First-principles data

InGa3C3 (#187)
functional: PET-OMat-S (machine-learned potential)
volume: 14.4 Å³ per atom

AuCuSn2 (#149), (11-20) slab, 11.0 Å thin film
functional: r²SCAN
work function: 4.44 eV

AuCu2Sn3 (#2)
functional: PBEsol
lattice constant a: 4.192 Å
lattice constant b: 5.177 Å
lattice constant c: 11.08 Å

boron subphosphide (#166)
functional: r²SCAN+D4
formation energy: -0.33 eV per atom
observed: formation enthalpy -129.7 kJ/mol (298 K, from white phosphorus; uncertainty up to 25 kcal/mol; assumed Debye temperature used, vapour equilibrium)